DFT results

| Formula | Space group | Case | Theory | Remark | Formation energy [eV per atom] |
|---|---|---|---|---|---|
| monoclinic Pb3Sn3TeSe5 | Cm, No. 8 | - | MACE-MPA-0 (machine-learned potential) | - | -0.48 |
| monoclinic Zr3MoVRuSi3 | Pm, No. 6 | - | PBEsol | - | -0.79 |
| monoclinic W2ReS4Se2 | Cm, No. 8 | 2D form, 1-layer | r2SCAN+D3(BJ) | - | -0.59 |
| HfNbSnS6 | P312 | - | MS0 | doubtful: it includes the strain energy of another functional's geometry | -0.97 |
| monoclinic V4Mo5 | C2/m, No. 12 | - | HSE06 | doubtful: it includes the strain energy of another functional's geometry | -0.14 |
| tetragonal Ni2AgAl3 | P4/mmm, No. 123 | - | HSE06 | doubtful: it includes the strain energy of another functional's geometry | -0.50 |
| SrScAgTe3 | Cmcm | - | PBEsol | - | -1.10 |
| orthorhombic ZrMoSi | Pnma, No. 62 | - | LDA | doubtful: it includes the strain energy of another functional's geometry | -0.75 |
| tetragonal Pt7Cu5 | P4mm, No. 99 | - | PBEsol | - | -0.09 |
| WSSe | Pnma | sheet, 1 layer | rev-vdW-DF2 | doubtful: it includes the strain energy of another functional's geometry | -0.70 |
| tetragonal FeIr2Rh | I4/mmm, No. 139 | - | r2SCAN | - | -0.09 |
| Co4ZnGa3 | P4/mmm | - | PBEsol | - | -0.28 |
| Ba6Sr2Mg | Cm | - | AM05 | doubtful: it includes the strain energy of another functional's geometry | 0.07 |
| tetragonal Cs3Au2I | P4/mmm, No. 123 | - | r2SCAN | - | -0.87 |
| orthorhombic BaY3Ru | Pmma, No. 51 | - | r2SCAN+SOC | - | -0.20 |
| monoclinic Sc3Al5Ir4Co2Ni2 | Pm, No. 6 | - | HSE06 | doubtful: it includes the strain energy of another functional's geometry | -0.95 |